First-principles data

formula  system  functional  remark  log10 of the reaction probability per collision from the gas (300 °C, if the layer doesn't block it)
N2H4* → NH2NH* + H* on Mo(321) precovered with 6.3 Br/nm²  lateral cell area: 1.11 nm²  harmonic transition-state theory on rev-vdW-DF2  this method missed its lab check on clean surfaces' barriers; the barrier may be too high, as the path starts above the reactants' lowest state; any barrier to entering the layer is left out  0.0
(CH3)2NNH2* → N(CH3)2* + NH2* on CO-precovered Ru(0001) (9.8 CO/nm²)  lateral cell area: 1.02 nm²  harmonic transition-state theory on rev-vdW-DF2  this method missed its lab check on clean surfaces' barriers; the layer rearranges into a higher form than its reference, and a lower one may exist; any barrier to entering the layer is left out; may be too fast, as any rise to the separated fragments isn't counted  -1.9